Computed values

We ran r²SCAN on Y8RhSe7 (Cmmm) and found that its magnetic moment per atom is 0.00 μ_B/atom.